First-principles data

Within HSE, oxygen vacancy near the a-SiO2/a-InGaZnO4 interface (1.3 Å into the amorphous InGaZnO4 from interface 1, at a site bonded to 1 Ga + 2 In) (remark: one site in one model; one charge is only metastable; the glass itself may hold the carrier; not converged with the cell's size; a lower structure may be missing; this method missed its lab check; includes rebonding) is found to have a vertical level above valence band of amorphous InGaZnO4 (charge +1 to +2) of 1.11 eV, a relaxation energy after the vertical transition (charge +1 to +2) of 2.34 eV and a mass-weighted displacement ΔQ between the charge states (+2/+1) of 18.7 amu^½ Å.